{"compound": "monoclinic BaMn6O12", "space_group": "C2/m", "method": "r2SCAN+U", "magnetic moment per atom [μB per atom]": 0.00}
{"compound": "monoclinic Li4Mn11O24", "space_group": "C2/m", "method": "r2SCAN+U", "calculated band-gap energy [eV]": 1.84}
{"compound": "monoclinic CuAuBi3", "space_group": "P21/m", "method": "r2SCAN+rVV10", "bulk modulus K [GPa]": 67}
{"compound": "hexagonal Mg3Zr2S5", "space_group": "P63/mmc", "method": "DFT (r2SCAN)", "magnetic moment per atom [μB per atom]": 0.00}